crystal  space group  theory  remark  ΔH_f [eV atom⁻¹]
GeS2Sc4Si  P2/m, #10  MACE-MPA-0 (machine-learned potential)  -  -1.30
TaGe2  I4/mmm  r2SCAN+rVV10  -  -0.19
AuCuF6  R-3, #148  DFT (PBEsol)  -  -1.18
IrPt3W4  Fmm2, #42  PET-OMat-S (machine-learned potential)  -  -0.27
O6Sc3Y  R-3, #148  DFT (r2SCAN)  -  -3.78
Nb2NiSb  P21/m, #11  DFT (LDA)  doubtful: it includes the strain energy of another functional's geometry  -0.19
Pb2S4Se3Zn5  R3m, #160  hybrid DFT (HSE06)  -  -0.70
HfMgZn  P4/nmm, #129  DFT (LDA)  doubtful: it includes the strain energy of another functional's geometry  -0.09
AsCaIZn  R-3m, #166  MACE-MPA-0+D3(BJ) (machine-learned potential)  -  -1.13
PrNiSi  I41md  SevenNet-0 (machine-learned potential)  -  -0.72
Ag3Nb5  C2/m, #12  LAK  doubtful: it includes the strain energy of another functional's geometry  0.44
LiCrSe2  R-3m  WC  -  -0.82
As2Ba2Mg  Ibam, #72  WC  doubtful: it includes the strain energy of another functional's geometry  -1.14
C6Ge3Sn  R3m, #160  vdW-DF3-opt2  doubtful: it includes the strain energy of another functional's geometry  0.99
P8TeSe11  P1  MACE-MPA-0+D3(BJ) (machine-learned potential)  -  0.03
S8Sn2TiV  P-3m1, #164  r2SCAN+D3(BJ)  -  -0.92